DFT results

compound; symmetry; theory; result; measured
trigonal technetium ruthenium osmium carbide TcRuOs7C; P3m1; r2SCAN; "volumetric mass density 19.49 g/cm³; cohesion energy 7.66 eV/atom; density of states at the Fermi level 0.566 per eV per atom"; -
tetragonal ThSbAs; I4/mmm; r2SCAN; "volumetric mass density 8.83 g/cm³; energy above the convex hull of competing phases 23 meV per atom; cohesion energy 4.92 eV/atom; density of states at the Fermi level 0.27 per eV per atom"; -
ThSe; Pm-3m; r2SCAN+rVV10; "volumetric mass density 10.64 g/cm³; energy above the convex hull of competing phases 148 meV per atom; cohesion energy 6.12 eV/atom; density of states at the Fermi level 0.40 per eV per atom"; ThSe (NaCl type, Fm-3m): density 10.18 g/cm³ (X-ray density, X-ray diffraction)
rhombohedral ZnSeO3; R-3; r2SCAN+rVV10; "volumetric mass density 4.91 g/cm³; cohesion energy 3.77 eV/atom"; ZnSeO3 (β): density 4.71 g/cm³
hexagonal potassium zirconium telluride KZr2Te3; P-6m2; r2SCAN+rVV10; "volumetric mass density 5.87 g/cm³; energy above the convex hull of competing phases 65 meV per atom; cohesion energy 4.47 eV/atom; density of states at the Fermi level 0.49 per eV per atom"; -
Ba2HfS4; I4/mmm; r2SCAN; "volumetric mass density 4.99 g/cm³; cohesion energy 5.42 eV/atom"; -
tetragonal lanthanum ruthenium hydride La2RuH4; I4/mmm; r2SCAN; "volumetric mass density 6.67 g/cm³; energy above the convex hull of competing phases 35 meV per atom; density of states at the Fermi level 0.08 per eV per atom"; -
tetragonal silver zinc vanadium oxide AgZnVO4; I-4; r2SCAN; "volumetric mass density 4.49 g/cm³; energy above the convex hull of competing phases 19 meV per atom; cohesion energy 4.70 eV/atom"; -
tetragonal Mg-Rh-Al compound MgRh4Al3; P4/mmm; PBEsol; "volumetric mass density 7.97 g/cm³; density of states at the Fermi level 0.17 per eV per atom"; -
trigonal BaCoIO6; P312; r2SCAN; "volumetric mass density 5.39 g/cm³; energy above the convex hull of competing phases -44 meV per atom; cohesion energy 4.18 eV/atom"; -
orthorhombic calcium thorium telluride Ca2ThTe4; Cmmm; r2SCAN; "volumetric mass density 5.24 g/cm³; energy above the convex hull of competing phases 12 meV per atom; cohesion energy 4.43 eV/atom"; -
trigonal bismuth magnesium telluride Bi2Mg2Te5; P-3m1; rev-vdW-DF2; volumetric mass density 6.54 g/cm³; -